Simulation summary

monoclinic Si8GeC7 in No. 6 by PBEsol -> density of states N(E) averaged over approximately EF ± 0.4 eV 0.105 states/eV per atom
tetragonal CuSn3O4 in No. 99 by PBE+D3(BJ)+U -> density of states N(E) averaged over approximately EF ± 0.4 eV 0.194 states/eV per atom
monoclinic Pt2SnSe6 in No. 12, Cl-for-Se substitution (Cl_Se) (next to 3 Pt), 1 out of 18 by vdW-DF-cx (remark: doubtful) -> density of states N(E) averaged over approximately EF ± 0.4 eV 0.187 states/eV per atom
Si2GeSn in P3m1, In substituting for Si (next to 1 Ge and 3 Sn), 5.56% In by PBEsol -> density of states N(E) averaged over approximately EF ± 0.4 eV 0.127 states/eV per atom